Calculations on ordered Sc$_{0.5}$Al$_{0.5}$N (space group P4/mmm) with PET-OMAD-S+D3(BJ) (machine-learned potential) yield a V/N of 10 A^3/atom. With BLYP, we obtain for a sheet of Hf2Te3S3 a density of states within about 0.4 eV of the Fermi energy of 0.188 states/eV per atom. With SevenNet-l3i5 (machine-learned potential), we obtain for $\mathrm{Sn_{P}}$ in BaCd$_2$P$_2$ (space group P$\bar{3}$m1) (1-in-12 replacement) a substitution energy E$_{sub}$ of 1.1 eV. Calculations on a (100)-oriented surface of TiNiSi$_2$ (space group Pmn2$_1$) (thickness t = 7.6 Å) with DFT (LDA) yield a density of states within about 0.2 eV of the Fermi energy of 0.437 states/eV per atom. Calculations on Ti2HgSn (space group Pmmm) with DFT-PBEsol yield a unit-cell parameter a of 2.990 Å, a unit cell dimension b of 4.128 Å, a unit-cell parameter c of 5.899 Å, a crystallographic density D$_x$ of 9.467 g cm⁻³, a ⟨d$_{NN}$⟩ of 2.934 Å and a closest atom–atom distance of 2.925 Å. Calculations on $\mathrm{As_{Se}}$ in ordered PbSe$_{0.5}$Te$_{0.5}$ (space group P$\bar{1}$) (1-in-8 replacement) with DFT-r2SCAN yield an avg. dopant–NN distance (6 neighbors) of 3.017 Å. With DFT-PBEsol, we obtain for V substituting for W in WS3 (space group Pm-3m) (1 in 8) (remark: doubtful) a cell spin magnetic moment of 0.996 μB. With DFT (LDA), we obtain for Re substituting for Mo (site 1 of 3) in Mo2S3Se (space group P-6m2) (1 in 12) (remark: doubtful: it includes the strain energy of another functional's geometry) a substitution energy E$_{sub}$ of 1.7 eV. With DFT-PBE, we obtain for a free-standing 2D crystal of SiSSe (remark: doubtful) an E$_{vac}$ − E$_{VBM}$ of 5.8 eV. With PET-OMat-S+D3(BJ) (machine-learned potential), we obtain for InSb$_3$Te$_6$ (space group Cm) (remark: doubtful) a V/N of 31 A^3/atom. With DFT-PBEsol, we obtain for K3TaNbSbO9 (space group Amm2) (remark: doubtful) a harmonic mean of the directional hole effective masses of 1.331 mₑ. Calculations on GeSb$_2$Se$_4$ (space group R3m) with revTPSS yield a calculated band-gap energy of 0.2 eV.